At the PET-OMAD-S (machine-learned potential) level, Ru2SrGeAs in Cm, #8 shows a polycrystalline transverse sound velocity of 2.709 km s⁻¹ and a θD from elastic constants of 336.7 K.
According to PET-MAD-S 1.6+D3(BJ) (machine-learned potential), CdNiLa2O6 in R3, #146 (R3 chemical order, 43% hetero-pairs) has a polycrystalline transverse sound velocity of 2.393 km s⁻¹ and a θD from elastic constants of 343.5 K.
According to r2SCAN, Hf4FeCu3 in P4/mmm has a polycrystalline transverse sound velocity of 2.038 km s⁻¹ and a θD from elastic constants of 267.6 K.
At the PBEsol level, Ni5Pd in P-62m, #189 shows a polycrystalline transverse sound velocity of 2.749 km s⁻¹ and a θD from elastic constants of 411.2 K.
At the PET-OMat-S (machine-learned potential) level, WTaCr2N4 in P3, #143 shows a polycrystalline transverse sound velocity of 2.207 km s⁻¹ and a θD from elastic constants of 328.9 K.
At the MACE-MPA-0 (machine-learned potential) level, Ni2AgPb in P4/mmm shows a polycrystalline transverse sound velocity of 1.685 km s⁻¹ and a θD from elastic constants of 225.2 K.
At the r2SCAN level, CrB-type YGe in Cmcm shows a polycrystalline transverse sound velocity of 3.140 km s⁻¹ and a θD from elastic constants of 365.0 K.
According to HSE06, GaCoRuV in P4mm, #99 has a polycrystalline transverse sound velocity of 3.292 km s⁻¹ and a θD from elastic constants of 464.9 K.